Computed values

- HgIF (P21/m): r²SCAN+rVV10 electron effective mass parallel to the layers 0.24 m0, n-type DOS effective mass 0.26 m0, conduction band effective density of states Nc at 300 K 3.3e+18 cm⁻³, splitting between the lowest and second-lowest conduction bands 1.85 eV, effective mass of holes 0.70 m0, hole effective mass parallel to the layers 0.51 m0